Computed values

Q: What does a collision-limit estimate on r2SCAN-D4//PBE0-D3(BJ) give for the gas-phase reaction BiH → Bi + H (remark: not checked against measurements; spin-orbit coupling is treated only roughly)?
A: The upper bound on log10(k∞/s⁻¹) at 200 °C is -8.1, the upper bound on log10(k∞/s⁻¹) at 300 °C is -4.0 and the upper bound on log10(k∞/s⁻¹) at 400 °C is -1.1.

Q: What does r2SCAN+rVV10//rev-vdW-DF2 give for the reaction CpH* → (Cp)* + H* on Co/Si-terminated CoSi(100) (remark: not checked against measurements; the slab's lower magnetic state isn't used)?
A: The ΔE_rxn (species adsorbed separately) is 0.14 eV.

Task: estimate the r2SCAN+rVV10 result for zinc blende Ga0.75Sc0.25N with La on 16.7% of the cation sites (stress-free, one quasi-random Ga28Sc12La8N48 cell) (remark: not checked against measurements).
Answer: a-axis lattice constant 4.745 Å

Q: What does PBEsol give for Pt migration by the vacancy mechanism in MnP-type NiSi (Pnma) (path: the lowest for long-range travel along one line, on Ni's site, paired with a vacancy of Ni) (remark: a rival form or path lies close; not checked against measurements)?
A: The migration barrier at a hydrostatic volumetric strain of -1.5% is 2.561 eV, the migration barrier at a hydrostatic volumetric strain of +1.5% is 2.455 eV, the migration energy at -2% biaxial strain in the (001) plane is 2.448 eV, the migration energy at +2% biaxial strain in the (001) plane is 2.406 eV, the migration energy at -1% strain under uniaxial stress along [100] is 2.477 eV and the migration energy at +1% strain under uniaxial stress along [100] is 2.523 eV.

Task: estimate the HSE06 ΔSCF on r2SCAN+rVV10 geometries result for a C atom (in CH3Cl2HfO; bonded to 3 H and O) of the adsorbed product of the step O-HfCl3* + MeOH → O-HfCl2(OMe)* + HCl (earlier: HfCl4 binds at O-H and loses Cl as HCl) on (101) surface of α-cristobalite SiO2 with a single-silanol density of 4.9 nm⁻² (surface concentration Γ = 0.61 nm⁻²) (remark: not checked against measurements; the product may have lower forms).
Answer: C 1s XPS chemical shift from C bound to 3 H and one O in gaseous methanol -0.50 eV

Task: estimate the RPBE at r2SCAN's lattice result for a substitutional P impurity at the Al site in corundum (aluminium oxide) (charge +2, C3 symmetry, atom: the defect's P, with 6 O as neighbours).
Answer: highest single-atom vibrational wavenumber with all other atoms frozen 558 cm-1

Task: estimate the PBEsol ΔSCF on r2SCAN+rVV10 geometries result for a C atom (in C2H5O; bonded to 2 H, O and C) of reacted Si(OEt)4 (split into C6H15O3Si (on Mo and O) and C2H5O (on Mo)) on Mo(110), with half a layer of O in threefold hollows (2×1) (coverage 0.89 per nm²) (remark: not checked against measurements; other products may be lower).
Answer: core-level C 1s binding-energy shift (relative to C bonded to 2 H, O and C in gaseous Si(OEt)4, after adding the adsorbate-free surface's work function) -0.74 eV

Q: What does transition-state theory on HSE06-D3(BJ)//r2SCAN+rVV10 give for the etch step (*C)3SiH + HF(g) + H2O(g) → (*C)3SiF + H2(g) + H2O(g) (HF replacing H, with H2O as the proton's relay) on H-terminated 4H-SiC(0001) (one H per surface Si atom) (0.98 nm² supercell) (remark: r2SCAN+rVV10 missed its lab check on barriers; on the hexagonally stacked one of this polytype's two terraces)?
A: The decadic logarithm of the barrier-crossing rate constant in s⁻¹ from the adsorbed state at 25 °C is -14.6, the decadic logarithm of the barrier-crossing rate constant in s⁻¹ from the adsorbed state at 250 °C is -4.1 and the decadic logarithm of the barrier-crossing rate constant in s⁻¹ from the adsorbed state at 600 °C is 1.4.